DFT results

In2Mo15Se19 [R-3c] was studied in r²SCAN, where its interband contribution to ε_2 at 3 eV equals 13 and its interband contribution to ε_2 at 5 eV equals 12.